| formula | space group | functional | hole effective mass along [010] [mₑ] | mh at 3° to the (100) plane normal [mₑ] | effective mass of holes at 3° to the c-axis [mₑ] |
|---|---|---|---|---|---|
| Li2CeMnCl8 | #10 | r2SCAN+U+rVV10 | 3.3 | 9.2 | 32 |